First-principles data

Formula; Space group; System; Method; Remark; Result
ordered In0.5Ga0.5N; P-4m2; -; PET-OMat-S (machine-learned potential); -; mean atomic volume 13.8 Å³ per atom
BaBiFeO6Sr; F-43m; under an applied pressure of 8 GPa; revTPSS; not the ground state; max. atomic spin moment ms 2.453 Bohr magnetons